First-principles data

We ran r2SCAN on LiLa2RhO6 (P21/c, no. 14) and found that its volume is 12.1 A^3/atom.